Calculated properties

transition-state theory with Eckart tunneling on ωB97M-V//ωB97X-D3(BJ) gives the gas-phase reaction Hf(CH3O)(MeCp)2(CH3) + cyclo[OSiH2OSiH2OSiH2] → Hf(OSiH2OSiH2OSiH2(cyclo[C(CH3)CHCHCHCH]))(CH3O)(MeCp)(CH3) (second reactant: a molecular model of a siloxane ring of three Si; surface modeled: silica) (remark: not checked against measurements; a far lower saddle may exist) a log₁₀ reaction probability per collision (100 °C, high-pressure limit) of -29.4, a log₁₀ reaction probability per collision (200 °C, high-pressure limit) of -24.6, a log₁₀ reaction probability per collision (300 °C, high-pressure limit) of -21.5 and a log₁₀ reaction probability per collision (400 °C, high-pressure limit) of -19.2. HSE06 on r²SCAN geometries predicts that an O atom (bonded to 1 Ga and 2 Zn; 2.69 Å from the defect) at an O vacancy (charge +2; the missing O was bonded to 2 Ga and 1 Zn; nearest metals Ga at 1.6 Å, Ga at 2.0 Å, Zn at 2.0 Å, Zn at 3.0 Å and Zn at 3.4 Å) in amorphous Ga-Zn oxide (Ga:Zn = 1:1) (remark: such values missed their lab check; a learned potential made the glass; includes a lasting rearrangement of the glass) has an electric quadrupole coupling constant C_Q of the O-17 nucleus of 5.27 MHz. r²SCAN on HSE06 geometries gives La on Zr's site next to interstitial H in ZrSiO4 (space group I41/amd) (charge -1, spin 1/2, about C1 symmetry, nucleus: O with 1 H at 0.99 Å, 1 Si at 1.68 Å, 1 Zr at 2.36 Å and 1 La at 2.57 Å, 2.36 Å from the atom with the most spin) (remark: this charge is never the stable one) a Voronoi spin population of the atom of 0.025 electrons. optB88-vdW//rev-vdW-DF2 gives the reaction NiCp(NO)* → Ni(cyclo[CCHCHCHCH])(NO)* + H* on Ni-terminated δ-Ni2Si(100) (axes b < a < c) precovered with 15.3 Si per nm² (1.05 nm² cell) (remark: the same calculation in rev-vdW-DF2 missed its lab check on clean surfaces' barriers; a lower path, on which other bonds change too, may exist; it binds differently on the clean surface) a ΔΔE_TS (covered − clean, each vs. gas phase) of 1.33 eV. DD-r²SCAN predicts that Pb on Zn's site in zinc-blende ZnS (space group F-43m) (net spin 0 μB at charge +2 and 1 μB at charge +1) has an ε(2+/+) − Ev of 0.82 eV and an Ec − ε(2+/+) of 3.11 eV. binary-encounter-Bethe (BEB) theory on Hartree-Fock orbitals with an ωB97M-V threshold predicts that gaseous GeCl2(NH2)2 (name: diaminodichlorogermane) (remark: this method missed its lab check) has a peak total electron-impact ionisation cross-section of 13.9 Å². transition-state theory on r²SCAN+rVV10 predicts that an isolated Au atom adsorbed on 1L-WS₂ at +3% biaxial strain (remark: this method missed its lab check on barriers; the prefactor is assumed, and may be tenfold off; only a scale, as the barrier is under 3 kT) has a hop frequency per pathway in the easiest direction at 250 °C of 1.2e+12 s⁻¹ and a hop frequency per pathway in the easiest direction at 400 °C of 2.5e+12 s⁻¹. binary-encounter-Bethe (BEB) theory on G0W0 levels//ωB97X-D3(BJ) predicts that gaseous In(allyl)2 (name: bis(allyl)indium) (remark: not checked against measurements) has an electron energy at the ionization cross section maximum of 70 eV. transition-state theory on r²SCAN+rVV10 gives an isolated Bi adatom at the B-type step (triangular microfacet) on Ir(111) (remark: this method missed its lab check on barriers; the program warned about an electronic state) a k_terrace per path for hopping (T = 25 °C) of 4.1e+07 s⁻¹, a k_terrace per path for hopping (T = 100 °C) of 3.4e+08 s⁻¹, a k_terrace per path for hopping (T = 250 °C) of 3.7e+09 s⁻¹ and a k_terrace per path for hopping (T = 400 °C) of 1.4e+10 s⁻¹. r²SCAN gives Mo substituting for Cu at the Σ5 (210)[001] symmetric tilt grain boundary in fcc Cu (one Mo atom per 0.14 nm² of boundary, pulled along its normal at 0 K with the lateral lattice held, 30-site bicrystal 3.6 Å across at its narrowest with boundaries 12 Å apart, strain counted from the clean bicrystal's length, tension positive) a tensile stress at 0% strain of -4.4 GPa, a tensile stress at 3% strain of 2.3 GPa, a tensile stress at 6% strain of 7.8 GPa, a tensile stress at 9% strain of 12.2 GPa, a tensile stress at 12% strain of 15.3 GPa and a tensile stress at 15% strain of 17.4 GPa. DD-PBE0 on HSE06 geometries predicts that Ga(As)-S(As) in GaAs (charge 0, spin 1/2, about C1 symmetry, nucleus: Ga with 3 As at 2.44 to 2.48 Å and 1 Ga at 2.52 Å, 2.52 Å from the atom with the most spin) (remark: sensitive to the k-mesh) has a Voronoi spin population of the atom of 0.179 electrons. optB88-vdW//rev-vdW-DF2 gives atomic Ni adsorbed on Ni/Si-terminated NiSi(010) (axes b < a < c) (remark: the same calculation in rev-vdW-DF2 missed its lab check) a formation energy referenced to solid Ni of -0.39 eV. rev-vdW-DF2 gives SiHCl₃ on Si-terminated C54 TiSi₂(111) with preadsorbed CH₃ (8.8 nm⁻²) (supercell area of 1.36 nm²) (remark: the surface itself rearranges; may include a further rebuilding of the surface) a net QTAIM charge on the adsorbate of -0.01 e, a ΔΦ (after minus before adsorption) of 0.19 eV and a highest harmonic vibrational frequency of the adsorbate of 2214 1/cm. r²SCAN on HSE06 geometries gives a Co(La) center in hexagonal La₂O₃ (space group P-3m1) (charge +2, spin 3, about Cs symmetry, nucleus: La with 7 O at 2.32 to 2.69 Å, 5.98 Å from the atom with the most spin) (remark: a lower, rearranged state exists) a Voronoi spin population of the atom of 0.012 electrons. ωB97M-V//ωB97X-D3(BJ) predicts that InF₃ + SiHCl₃ → In(SiCl₃)F₂ + HF (silylation, gas phase) (remark: not checked against measurements) has a heat of reaction ΔH at 298 K of 0.1 kJ mol⁻¹, a Gibbs free energy of the products relative to the reactants at 100 °C and 1 bar of 4.8 kJ mol⁻¹, a Gibbs free energy of the products relative to the reactants at 200 °C and 1 bar of 7.0 kJ mol⁻¹, a Gibbs free energy of the products relative to the reactants at 300 °C and 1 bar of 9.2 kJ mol⁻¹ and a Gibbs free energy of the products relative to the reactants at 400 °C and 1 bar of 11.4 kJ mol⁻¹. ωB97M-V/SMD//B3LYP-D4 predicts that Si–Si hydrolysis of Si(SiH₃)₂(OH)-SiH₃ (silicon cluster model, aqueous, NH₃-assisted) (direct mechanism with no adduct intermediate, 3 additional explicit waters, etchant concentration 1 mol/L) (remark: this method missed its lab check) has a gas-phase ΔEel part of the activation Gibbs energy at 25 °C of -18.0 kJ mol⁻¹, a continuum solvation contribution to the Gibbs energy of activation at 25 °C of 24.2 kJ mol⁻¹, a zero-point vibrational energy (ZPVE) contribution to the Gibbs energy of activation at 25 °C of 1.9 kJ mol⁻¹, a finite-temperature enthalpy correction to the Gibbs free energy barrier (without ZPVE) at 25 °C of -2.5 kJ mol⁻¹ and an entropic contribution (−TΔS‡) to the Gibbs free energy of activation at 25 °C of 60.3 kJ mol⁻¹. rev-vdW-DF2 predicts that the HfSi(210) surface step from NH₃* + F* to NH₂* + HF* (reaction on the Si-terminated slab, bulk cell b < c < a) has a TS N···H distance (bond cleavage) of 2.08 angstrom, a length of the forming H-F bond in the transition state of 0.98 angstrom, a ν_imag of the transition state (magnitude, slab frozen) of 185 1/cm, a net charge on the adsorbate at the saddle point (Bader partitioning) of -0.71 e and a ZPE correction to the forward barrier of -0.09 eV. finite-field PBEsol gives those unreacted O-H bonds that were held in place (5 per cell) around the step O-H* + Hf(OEt)4 → O-Hf(OEt)3* + EtOH on hydroxylated α-cristobalite SiO₂(101) (single silanols, 4.9 OH/nm²) (1.6 nm² surface cell) (remark: not checked against measurements; the product may have lower forms; each bond is taken as a local mode) a summed IR stretch intensity (after the step, E ⊥ surface) of 32 km/mol. ωB97X-D3(BJ) predicts that the product complex of the gas-phase abstraction Rh(MeCp)(chd) + O → Rh(cyclo[C(CH2)CHCHCHCH])(chd) + OH (triplet; chd: 1,3-cyclohexadiene) has a r(C–H) of the scissile bond of 2.99 angstrom, a Mayer bond index of the C-H bond that the reaction cleaves of 0.00, a d(O–H) for the bond formed by the reaction of 0.96 angstrom and an O-H MBO (bond formed on reaction) of 0.96. r²SCAN predicts that N on O's site next to interstitial H in rutile GeO2 (space group P42/mnm) (charge +1, Cs symmetry, local vibrational mode: the highest of 3, mainly a stretch of O-H) (remark: rough, as the stretch pulls hard on its neighbours) has a harmonic wavenumber of 3305 1/cm, a harmonic frequency with the defect's H replaced by D of 2407 1/cm and a harmonic frequency ω with an O atom 0.99 Å away from the defect's H labeled as ¹⁸O instead of ¹⁶O of 3294 1/cm. HSE06 gives C interstitial near the interface of SiO₂ on the (0001) and (000-1) faces of 4H-SiC, model 3 (4.9 Å into the amorphous SiO2 from interface 1, the Si face, (0001), of 4H-SiC against SiO2, bonded to 1 O + 1 Si at charge +2, bonded to 1 O + 2 Si at charge -1, Fermi level at the VBM of 4H-SiC, against graphite) (remark: one site in one model; includes a wider rearrangement of the stack; the defect moves or rebonds away from this site; not converged with the cell's size; its depth differs with its charge; not checked against measurements) an E^f (q = +2) of 4.13 eV. r²SCAN + one-dimensional multiphonon theory with HSE06 coupling gives Li(Ga)-Mg(Ga) in GaN (total magnetic moment 1 μB for q = 0 and 2 μB for q = -1, metastable configuration at q = -1) (remark: the spin is unsure; such values missed their lab check badly, and real capture can be far faster) an electron capture cross section by direct multiphonon emission at 300 K for the defect in charge state 0 of 4.7e-16 cm². LAK on r²SCAN geometries predicts that an In atom (bonded to 5 O at 2.04 to 2.34 Å) in amorphous InZnO_x (In/Zn = 1/1) (defect-free, melt-quenched sample 7) (remark: such values missed their lab check, which had only other elements; a learned potential made the glass) has a ¹¹⁵In NMR quadrupolar coupling parameter C_Q of -343 MHz. binary-encounter-Bethe (BEB) theory on G0W0 levels//ωB97X-D3(BJ) predicts that gaseous La(SH) (name: (sulfanyl)lanthanum) (remark: not checked against measurements; spin-contaminated) has a peak total electron-impact ionisation cross-section of 13.3 Å² and an electron energy at the ionization cross section maximum of 46 eV.